First-principles data

With GGA-PBEsol, we obtain for monoclinic ordered Ga1.5Al0.5O3 (Cm, #8) (+1.6% (001) biaxial strain, out-of-plane dimension fixed) an average electron effective mass of 0.26 m₀. Calculations on trigonal HfSi3C4 (P3m1, #156) with GGA-PBE yield a reciprocal of the direction-averaged inverse hole effective mass of 2.141 m₀. Calculations on monoclinic ordered W0.5Mo0.5 (P2/m, #10) (under biaxial strain of +3% in the (001) plane) with r²SCAN yield a DOS near EF (about ±0.2 eV) of 0.493 states/eV per atom. With GGA-PBE, we obtain for a nanosheet of Zn2PI (remark: doubtful) an ionization potential of 4.36 eV. Calculations on Mg2HfTiO6 (Fm-3m) with DFT-LDA (remark: doubtful) yield a reciprocal of the direction-averaged inverse hole effective mass of 1.476 m₀. With GGA-PBEsol, we obtain for EuAu2Sn (Fm-3m) (+2.4% biaxial strain in the (110) plane) (remark: doubtful) a DOS near EF (about ±0.2 eV) of 1.054 states/eV per atom and a spin polarisation near the Fermi level of 64.53 %. With GGA-PBEsol, we obtain for AlAg (Pm-3m) (remark: doubtful) a total-energy difference E − E_P4/mmm of 34.14 meV/atom. Calculations on cubic Cu3TaTe4 (P-43m, #215) with GGA-PBE yield an isotropic shear modulus μ (Hill approximation) of 19.93 GPa, a Young's modulus (Voigt–Reuss–Hill average) of 48.73 GPa, an elastic modulus C11 of 56.78 GPa, an elastic modulus C12 of 15.46 GPa and an elastic modulus C44 of 19.47 GPa.